DFT results

wurtzite ZnO [P63mc], Na on Zn's site next to Na on Zn's site, charge -1, spin 1/2, about Cs symmetry, nucleus: Zn with 4 O at 1.92 to 1.99 Å, 3.08 Å from the atom with the most spin / HSE06 / quadrupole coupling eQVzz/h of ⁶⁷Zn: -9.07 MHz / field-gradient asymmetry η: 0.10 / net spin on the atom (in its Voronoi cell): -0.002 electrons / net s spin on the atom (in its PAW sphere): -0.001 electrons / net p spin on the atom (in its PAW sphere): -0.001 electrons